Within HSE06-D3(BJ)//r2SCAN+rVV10 with a ωB97M-V cluster correction, the etch step (*Si)SiBr3 + Br2(g) → *SiBr + SiBr4(g) (Br2 breaking the last Si-Si back bond) on Si(111), with one H on each top Si atom (1.15 nm² cell) (remark: not checked against measurements) is found to have an adsorption energy of the unreacted molecule (negative = exothermic) of -0.40 eV, a net reaction energy including product desorption, relative to the separated reactants of -2.29 eV, a final-state energy before desorption, relative to the separated reactants of -2.71 eV and a reaction energy of the product desorption step of 0.42 eV.
The reaction O-AlMe(OiPr)* + O3 → O-Al(OiPr)(OOOMe)* (oxidant's insertion; following O-H* + AlMe2(OiPr) → O-AlMe(OiPr)* + CH4; the grafted Al is bonded to one O and one OH of the surface) on α-cristobalite SiO2(101) with 4.9 Q3 silanols (single Si-OH) per nm² (1.63 nm² simulation cell) was studied in rev-vdW-DF2//r2SCAN+rVV10 (remark: not checked against measurements), where its precursor-state adsorption energy before reaction (negative = bound) equals -0.24 eV and its product energy referenced to the separated reactants equals -3.19 eV.